First-principles data

WC run on rhombohedral SnGe3 (R3m, rhombohedral), P atom occupying a Ge lattice site (P_Ge) (next to 4 Ge), 8.33% P finished: electronic DOS in a window of about ±0.4 eV centered on the Fermi energy = 0.185 states/eV per atom
DFT-LDA run on monoclinic CoMnTi4 (P2/m, monoclinic) finished: electronic DOS in a window of about ±0.4 eV centered on the Fermi energy = 1.200 states/eV per atom